Computed values

BaLa5In2 (P4/mmm); isotropic Eliashberg theory in PBEsol; T$_{c}$ (isotropic Migdal–Eliashberg) 6.5 K
Pd$_{2}$P$_{3}$S (P2$_{1}$); r²SCAN+rVV10; density 5.81 g/cm3; energy relative to competing phases 74 meV per atom; cohesive energy E$_{c}$ 4.19 eV atom⁻¹; density of states at the Fermi energy 0.35 per eV per atom